1. Mn5Si3-type Y5Si3, Na atom occupying a Si lattice site (Na_Si), 8.33% Na: HSE06 density of states within about 0.4 eV of the Fermi level 0.528 states/eV per atom
2. Ba2AgZn4Ge3 in P-4m2, No. 115: PBEsol density of states within about 0.4 eV of the Fermi level 0.342 states/eV per atom
3. Hf2Pt2AlSb in Fdd2, No. 43, neutral Hf monovacancy (V_Hf), 24-atom cell: AM05 (remark: doubtful) net spin moment of the cell 0.013 μB
4. FeCo2 in P-3m1, (10-10) surface, 10.2 Å film: PBEsol mean distance to the nearest neighbour 2.329 Å, distance between the film's outermost nuclei 8.931 Å, shortest distance between two atoms 2.230 Å
5. In2GaP2Sb in Imm2, (010) surface, 6.3 Å film: PBEsol ionization potential 4.52 eV
6. MgCdS2 in Pmc21, No. 26: HISS computed band gap 3.75 eV
7. BaPt3 in R-3m, No. 166: HSE06 computed band gap 0.00 eV
8. rocksalt SrPo, (001) face, 13.5 Å film: PBEsol+SOC computed band gap 0.96 eV
9. SrMnF5 in C2/c, No. 15: CAM-B3LYP (remark: not the ground state; doubtful) computed widest gap near the Fermi level 6.817 eV
10. Si3Ge4 in C2/m, No. 12: MACE-MPA-0 (machine-learned potential) formation energy 0.02 eV per atom
11. Hf2Fe3Sn in P63/mmc, No. 194, neutral Hf monovacancy (V_Hf), 36-atom cell, from the pure elements: PBEsol formation energy 3.24 eV
12. MoCo3Al2 in P4/mmm, No. 123, In atom occupying an Al lattice site (In_Al), 25% In: r2SCAN density of states within about 0.4 eV of the Fermi level 0.596 states/eV per atom
13. CoPt8 in I4/mmm, No. 139, (100) face, 4.1 Å film: vdW-DF2 density of states within about 0.2 eV of the Fermi level 1.829 states/eV per atom, largest spin moment on one atom 1.887 μB
14. CaPdPtGe2 in I-4m2, No. 119, (100) face, 6.4 Å film: PBEsol density of states within about 0.2 eV of the Fermi level 0.433 states/eV per atom
15. InB4Sb5 in Imm2, No. 44, (100) face, 3.7 Å film: HSE06 computed smallest direct gap 1.609 eV
16. TaCo2B4 in Immm, No. 71: PBEsol lattice constant a 3.021 Å, lattice constant b 3.105 Å, lattice constant c 12.36 Å
17. CmO2 in Fm-3m, No. 225: HSE06 (remark: doubtful) density of states within about 0.2 eV of the Fermi level 0.209 states/eV per atom, spin polarisation near the Fermi level 100 %
18. PtSi, (110) film, about 8 Å thick: PBEsol lattice constant a 5.925 Å, lattice constant b 6.642 Å, mean distance to the nearest neighbour 2.358 Å, height between the outermost atoms 6.717 Å
19. La2Rh3ZnSi4 in P-4m2, No. 115: HSE06 density of states within about 0.4 eV of the Fermi level 0.488 states/eV per atom
20. MgLaPd2Ge2 in P-3m1, No. 164, (10-10) face, 15.0 Å film: r2SCAN density of states within about 0.2 eV of the Fermi level 0.524 states/eV per atom
21. CoNi2Sb in P4/mmm, No. 123: HISS density of states within about 0.4 eV of the Fermi level 0.473 states/eV per atom
22. YSc2N3 in Cmcm, No. 63, S atom occupying a N lattice site (S_N) (next to 4 Sc and 1 Y), 1 in 18: MACE-MPA-0 (machine-learned potential) substitution energy 0.34 eV
23. L12 TaRh3, Cr atom occupying a Ta lattice site (Cr_Ta), 1 in 8: HSE06 (remark: doubtful) net spin moment of the cell 2.82 μB, largest spin moment on one atom 3.291 μB
24. BaIrRhCu in R3m, No. 160, neutral Cu monovacancy (V_Cu), 32-atom cell, from the pure elements: PET-OMat-S (machine-learned potential) formation energy 1.02 eV